| Crystal | Space group | Method | Remark | Result |
|---|---|---|---|---|
| Cr2Se2BrCl | Pmm2, No. 25 | r2SCAN+rVV10 | the magnetic order is undecided | maximum local moment m_max 2.89 μB; magnetization 0.52 T; E(lowest non-FM order) − E(FM) 0.0 meV per magnetic atom |
| LiZnIn2P3 | I-4m2, No. 119 | Pollmann-Büttner model on r2SCAN, with the ions' screening | - | binding energy of the direct exciton including lattice screening 0.0051 eV; phonon-screened direct exciton radius 100.6 Å |